Calculated properties

Task: estimate the r2SCAN on r2SCAN+rVV10 geometries result for a surface O atom (bonded to Hf, and to Si of the adsorbate; accepting an H bond from O; level with the adsorbate-free surface's top heavy atom) beside the adsorbed product of the step O-H* + SiMe2(NMe2)2 → O-SiMe2(NMe2)* + HNMe2 on hydroxylated monoclinic HfO$_2$ ($\bar{1}$11) facet with 2.3 terminal OH and 2.3 μ-OH groups per nm² (coverage 0.76 per nm²) (remark: the product may have lower forms).
Answer: ground-state q$_{Bader}$(O) -1.49 e and Bader charge on core-ionised O, counting the hole's positive charge -0.86 e

Task: estimate the r2SCAN on r2SCAN+rVV10 geometries result for an O atom (in C3H7O2Si; bonded to C and Si) of the adsorbed product of the step O-SiMe2(NMe2)* + HCOOH → O-SiMe2(O2CH)* + HNMe2 (earlier: SiMe2(NMe2)2 binds at O-H and loses NMe2 as HNMe2) on low-cristobalite SiO$_2$ (101) facet terminated by single silanols at 4.9/nm² (coverage 0.61 per nm²) (remark: the product may have lower forms).
Answer: ground-state q$_{Bader}$(O) -1.38 e, Bader charge on core-ionised O, counting the hole's positive charge -0.78 e and adsorbate's uptake of Bader electrons in response to core ionisation (overstates the charge transfer) 0.09